{"compound": "BaAu2SnSe3S", "space_group": "P1", "system": "conduction electrons", "method": "HSE06 + SOC", "(PF/τ)_max (300 K) [×10¹⁰ W/(m K² s)]": 9.2, "(PF/τ)_max (600 K) [×10¹⁰ W/(m K² s)]": 20, "(PF/τ)_max (900 K) [×10¹⁰ W/(m K² s)]": 26}
{"compound": "Tm2NiAs2", "space_group": "P63/mmc", "method": "HSE06 hybrid DFT", "intrinsic σ/τ along the a axis at 300 K [×10¹⁸ per Ω m s]": 99, "intrinsic σ/τ along the a axis at 600 K [×10¹⁸ per Ω m s]": 110, "intrinsic σ/τ along the a axis at 900 K [×10¹⁸ per Ω m s]": 110, "σcc/τ at zero doping and T = 300 K [×10¹⁸ per Ω m s]": 50, "σcc/τ at zero doping and T = 600 K [×10¹⁸ per Ω m s]": 47, "σcc/τ at zero doping and T = 900 K [×10¹⁸ per Ω m s]": 45}
{"compound": "BaSb2F12", "space_group": "P-1", "method": "r2SCAN+rVV10", "Ba RMS displacement per axis at 298 K [Å]": 0.111, "Sb RMS displacement per axis at 298 K [Å]": 0.101, "F RMS displacement per axis at 298 K [Å]": 0.136}
{"compound": "MnB4", "space_group": "Pnnm", "method": "r2SCAN meta-GGA", "mean CLTE (200 K) [ppm/°C]": 3.0, "mean CLTE (300 K) [ppm/°C]": 5.0, "mean CLTE (400 K) [ppm/°C]": 6.3, "mean CLTE (500 K) [ppm/°C]": 7.1, "mean CLTE (700 K) [ppm/°C]": 7.9, "mean CLTE (1000 K) [ppm/°C]": 8.4}
{"compound": "SrAl2O4", "space_group": "P63", "method": "r2SCAN meta-GGA", "electronic part of the relative permittivity (εel)": 2.75, "ε_ionic": 7.36, "optical refractive index": 1.66, "n_max − n_min": 0.011, "reflectance in the transparent region below the gap": 0.062, "electronic dipole polarizability [Å³ per formula unit]": 8.47, "experiment": "SrAl2O4 (P21): refractive index 1.663 (at 589 nm, greatest principal value)"}
{"compound": "marcasite-type NiSe2", "space_group": "Pnnm", "method": "r2SCAN meta-GGA", "maximum phonon frequency [cm-1]": 264, "phonon band centre [cm-1]": 160, "Debye temperature θD from the average phonon frequency [K]": 308, "max. phononic bandgap width [cm-1]": 20, "zero-point energy [meV atom⁻¹]": 29.8, "cv at 298 K [J/(g K)]": 0.327, "experiment": "NiSe2 (Pa-3): Debye temperature 297 K (calorimetric, near 0 K, from T^3 law)"}
{"compound": "Au3AsS3", "space_group": "R3c", "system": "T = 600 K", "method": "r2SCAN meta-GGA", "median mean free path (MFP) of heat-conducting phonons [nm]": 2.2, "thermal-conductivity-weighted median phonon group velocity [km s⁻¹]": 0.73, "thermal-conductivity-weighted median phonon lifetime [ps]": 3.5}
{"compound": "AgBi2RuO8", "space_group": "Cmmm", "method": "r2SCAN meta-GGA", "remark": "may be too low, without LO-TO splitting", "maximum phonon frequency [cm-1]": 670}
{"compound": "Na2P2S6", "space_group": "P21/m", "method": "r2SCAN meta-GGA", "volume per atom [Å3/atom]": 24.1}
{"compound": "(H3O)2ZrF6", "space_group": "C2/c", "method": "r2SCAN+rVV10", "remark": "without LO-TO splitting", "highest phonon wavenumber at q = 0 (without LO–TO splitting) [cm-1]": 3111}
{"compound": "In5GaS6", "space_group": "P21/m", "method": "r2SCAN meta-GGA", "remark": "has imaginary modes", "most negative phonon frequency [cm-1]": -18, "maximum phonon frequency [cm-1]": 345}
{"compound": "YNbO4", "space_group": "I41/amd", "system": "T = 300 K", "method": "r2SCAN meta-GGA", "phonon thermal conductivity [W/(m·K)]": 3.4, "monoisotopic lattice thermal conductivity [W/(m·K)]": 3.4, "lattice thermal conductivity including grain-boundary scattering (100 nm grains) [W/(m·K)]": 2.9, "lattice contribution to the thermal diffusivity [mm²/s]": 1.5, "volumetric heat capacity at constant volume [MJ/(m³ K)]": 2.20, "heat-capacity-weighted anharmonic phonon linewidth as a percentage of frequency": 4.4}
{"compound": "Mg2InPN4", "space_group": "Pmn21", "method": "r2SCAN meta-GGA", "C11 [GPa]": 288, "C12 [GPa]": 107, "C13 [GPa]": 92.7, "C22 [GPa]": 268, "C23 [GPa]": 84.3, "C33 [GPa]": 290}
{"compound": "Y3PdPt2In3", "space_group": "P-62m", "method": "PBEsol + SOC", "Drude plasma frequency [eV]": 3.6, "root-mean-square Fermi velocity [×10⁶ m/s]": 0.39, "N(EF) for both spins [per eV per atom]": 0.67, "electron–phonon coupling constant λ": 0.42, "λtr": 0.46, "phonon energy at which the cumulative transport electron-phonon coupling reaches half its total [meV]": 13}
{"compound": "GaS", "space_group": "R-3m", "system": "at 600 K", "method": "r2SCAN+rVV10", "median vg (heat carriers, highest-κ direction) [km s⁻¹]": 2.1, "median heat-carrier lifetime in the most thermally conductive direction [ps]": 14}
{"compound": "NbFe6Ge6", "space_group": "P6/mmm", "method": "r2SCAN meta-GGA", "Nb RMS displacement per axis at 298 K [Å]": 0.068, "Fe RMS displacement per axis at 298 K [Å]": 0.064, "Ge RMS displacement per axis at 298 K [Å]": 0.072}
{"compound": "Rb2MnF4", "space_group": "I4/mmm", "method": "r2SCAN+U", "Rb RMS displacement per axis at 0 K [Å]": 0.051, "Mn RMS displacement per axis at 0 K [Å]": 0.044, "F RMS displacement per axis at 0 K [Å]": 0.073}
{"compound": "Bi4Ru6O19", "space_group": "P1", "method": "r2SCAN meta-GGA", "nearest-neighbour Ru–O distance [Å]": 1.87, "nearest-neighbour Bi–O distance [Å]": 2.23}
{"compound": "AgCuHgGeSe4", "space_group": "I-4", "method": "r2SCAN + SOC", "remark": "The undoped crystal's own electrons and holes change the coefficient by 10 μV/K or more up to 10¹⁹ per cm³ at 300 K, up to 10²⁰ at 600 K and up to 10²⁰ at 900 K, and the second set's often at heavier doping and lower temperature too. Those values, of which some even have their sign reversed, hang on the gap, and on giving electrons and holes the same relaxation time. r2SCAN can close a real gap", "undoped a-axis Seebeck coefficient at 300 K [uV/K]": -65, "undoped a-axis Seebeck coefficient at 600 K [uV/K]": -60, "undoped a-axis Seebeck coefficient at 900 K [uV/K]": -79, "thermoelectric power of the undoped crystal parallel to the c axis at 300 K [uV/K]": -63, "thermoelectric power of the undoped crystal parallel to the c axis at 600 K [uV/K]": -51, "thermoelectric power of the undoped crystal parallel to the c axis at 900 K [uV/K]": -55}
{"compound": "SbTeSe", "space_group": "C2/m", "method": "r2SCAN+rVV10", "calculated E_gap [eV]": 0.00}
{"compound": "LaCoIn5", "space_group": "P4/mmm", "method": "r2SCAN meta-GGA", "La-projected mean phonon frequency [cm-1]": 121, "Co-projected mean phonon frequency [cm-1]": 156, "In-projected mean phonon frequency [cm-1]": 100}
{"compound": "Cu2Cr3SnS8", "space_group": "R-3m", "method": "r2SCAN meta-GGA", "vibrational free energy F_vib at T = 50 K [meV atom⁻¹]": 43, "vibrational free energy F_vib at T = 100 K [meV atom⁻¹]": 41, "vibrational free energy F_vib at T = 200 K [meV atom⁻¹]": 28, "vibrational free energy F_vib at T = 298 K [meV atom⁻¹]": 5, "vibrational free energy F_vib at T = 600 K [meV atom⁻¹]": -105, "vibrational free energy F_vib at T = 1000 K [meV atom⁻¹]": -310}
{"compound": "AlWO4", "space_group": "C2/m", "system": "conduction electrons", "method": "r2SCAN+U + SOC", "Seebeck coefficient S at T = 300 K and doping concentration 1e+18 cm⁻³ [uV/K]": -734, "Seebeck coefficient S at T = 300 K and doping concentration 1e+19 cm⁻³ [uV/K]": -536, "Seebeck coefficient S at T = 300 K and doping concentration 1e+20 cm⁻³ [uV/K]": -338, "Seebeck coefficient S at T = 300 K and doping concentration 1e+21 cm⁻³ [uV/K]": -144}
{"compound": "Ba3Ga3TaSi2O14", "space_group": "P321", "method": "r2SCAN meta-GGA", "maximum phonon frequency [cm-1]": 1033, "frequency of the highest longitudinal optical (LO) mode at the Γ point [cm-1]": 1028, "phonon band centre [cm-1]": 385, "Debye temperature θD from the average phonon frequency [K]": 739, "max. phononic bandgap width [cm-1]": 95, "zero-point energy [meV atom⁻¹]": 71.7}